DFT results

The reaction O-H* + O-SiF3* → (O)2SiF2* + HF (later ligand exchange; following O-H* + SiF4 → O-SiF3* + HF; the grafted Si is bonded to one O of the surface) on a-SiO<sub>2</sub> with 4.1 OH/nm² (1.45 nm² supercell) was studied in r2SCAN+rVV10 (remark: one patch of a glass that a learned potential made), where its R(H-F) in the transition-state geometry, new bond equals 1.45 angstrom, its R(Si-O) in the transition-state geometry, new bond equals 1.74 angstrom, its R(H-O) in the transition-state geometry, new bond equals 1.08 angstrom, its TS bond length of the shorter of the two O–H bonds that are cleaved equals 1.03 angstrom, its R(O-H) in the transition-state geometry, longer of the two bonds broken equals 1.39 angstrom and its TS bond length of the Si–F bond that is cleaved equals 1.74 angstrom.
Within DFT (PBEsol), the band of the antisymmetric Si-O stretch of O bonded to two Al and Si (mixed with the rock of CH3 bonded to Si; one mode per cell) at the reacting site after the step O-H* + O-SiMe2(NMe2)* → (O)2SiMe2* + HNMe2 (earlier: SiMe2(NMe2)2 binds at O-H and loses NMe2 as HNMe2) on hydroxylated α-Al<sub>2</sub>O<sub>3</sub>(0001) with a bridging OH density of 15.3 nm⁻² (1.4 nm² surface cell) (remark: such values missed their lab check in r2SCAN+rVV10; the product may have lower forms) is found to have a band position (harmonic approximation) of 863 cm⁻¹.
Within RPBE//rev-vdW-DF2, a cyclopentadienyl adlayer on Al-terminated NiAl(100) (supercell area of 1.49 nm²) (remark: not checked against measurements) is found to have an adsorbate formation energy averaged over the layer, 0.7 nm⁻², with chemical potentials set by CH<sub>4</sub>(g) and H<sub>2</sub>(g) of 5.26 eV, an adsorbate formation energy averaged over the layer, 1.3 nm⁻², with chemical potentials set by CH<sub>4</sub>(g) and H<sub>2</sub>(g) of 5.35 eV, an adsorbate formation energy averaged over the layer, 2.0 nm⁻², with chemical potentials set by CH<sub>4</sub>(g) and H<sub>2</sub>(g) of 5.43 eV, an adsorbate formation energy averaged over the layer, 2.7 nm⁻², with chemical potentials set by CH<sub>4</sub>(g) and H<sub>2</sub>(g) of 5.50 eV, an adsorbate formation energy averaged over the layer, 3.3 nm⁻², with chemical potentials set by CH<sub>4</sub>(g) and H<sub>2</sub>(g) of 5.93 eV and an adsorbate formation energy averaged over the layer, 4.0 nm⁻², with chemical potentials set by CH<sub>4</sub>(g) and H<sub>2</sub>(g) of 6.21 eV.
a regular Si-Si bond plus F near the Si<sub>4</sub>O<sub>5</sub>N<sub>2</sub>-on-Si(001) interface (depth in a-Si<sub>4</sub>O<sub>5</sub>N<sub>2</sub> = 0.1 Å, relative to interface 2) was studied in r2SCAN meta-GGA (remark: one site in one model; its depth differs with its charge; the same calculation in HSE06 missed its lab check), where its trap energy E<sub>T</sub> − E<sub>V</sub> for the +1/0 transition, referenced to the Si valence band equals 0.16 eV.